single Sb atom on freestanding pristine monolayer 1T-HfS2
functional: HSE06+rVV10 on r2SCAN+rVV10 geometries
remark: the same calculation in r2SCAN+rVV10 missed its lab check; may not be converged
binding energy (at its deepest site, against the free atom, positive if bound): 0.59 eV
energy relative to the free atom (at the transition state for passing through): 3.15 eV

YAG (YAG) (Ia-3d), sodium atom occupying an yttrium lattice site
functional: DFT (r2SCAN)
Bader charge of the Na atom (defect charge -2): 0.88 e

diamond cubic Si (Fd-3m), Ge on Si's site next to a vacancy of Si, charge -1, spin 3/2, about C3v symmetry, nucleus: Si with 4 Si at 2.36 to 2.37 Å, 6.54 Å from the atom with the most spin, mean of 3 alike
functional: hybrid DFT (HSE06)
remark: the ground state is unsure; the isotropic part lacks core polarization
isotropic ²⁹Si hyperfine coupling a: -6.66 MHz
axial ²⁹Si hyperfine coupling b (A∥ = a + 2b): -1.25 MHz

amorphous ternary oxide containing indium and gallium in a mole ratio of 1 to 5, Ga atom (bonded to 4 O; 3.81 Å from the defect) at an O vacancy holding two H (charge 0; as two H on metals; the missing O was bonded to 3 Ga; nearest metals Ga at 2.0 Å, Ga at 2.0 Å, Ga at 2.5 Å, Ga at 3.2 Å and Ga at 3.6 Å)
functional: HSE06 on r2SCAN geometries
remark: such values missed their lab check; a learned potential made the glass
quadrupole coupling C_Q of ⁷¹Ga: 21.1 MHz